Simulation summary

Compound, Space group, Functional, Result
AgMgLa2, P4/mmm, DFT (r2SCAN), K0 43 GPa
monoclinic dimethylarsinic acid (C2H7AsO2), -, r²SCAN+rVV10, effective mass mn* for electrons 11° away from the c axis 0.48 m_0; electron mass in a direction 11° away from the perpendicular to the b–c plane 0.52 m_0; b-axis electron effective mass 0.55 m_0